DFT results

- zinc-blende Si0.5Sn0.5, +1.5% equibiaxial strain in (111): evGW0@r2SCAN computed minimum vertical band gap 1.104 eV
- Hf2Sn3S4Se6 (P3m1): HSE06+D3(BJ) computed minimum vertical band gap 1.766 eV, direction-averaged hole mass mh (harmonic mean) 0.292 m_e
- SrHOF (P6_3mc), +4.5% [1-100]/[11-20] shear strain: MVS computed minimum vertical band gap 5.797 eV
- double perovskite Ba2MgUO6, +2% equibiaxial strain in (111): r2SCANh computed minimum vertical band gap 3.303 eV
- Bi2LaAlO6 (P4/mmm): HSE06 (remark: doubtful) computed minimum vertical band gap 0.470 eV
- Mg3Sb2O8 (Cmce): DD-PBE0 computed minimum vertical band gap 4.337 eV
- Sr2PbB3P3O15 (C2): HSE06 computed minimum vertical band gap 6.859 eV
- ordered Ba0.5Sr0.5O2 (C2/m), pressurized to 12 GPa: sX-LDA computed minimum vertical band gap 4.021 eV, median optical transition energy 11.94 eV